Computed values

Q: What does r2SCAN meta-GGA give for LiGe2P3 (Cc)?
A: The formation energy per atom is -0.22 eV per atom.

Task: estimate the HSE06 hybrid DFT result for Sn2MnTe2F2 (P-4m2).
Answer: calculated VBM–CBM gap 1.07 eV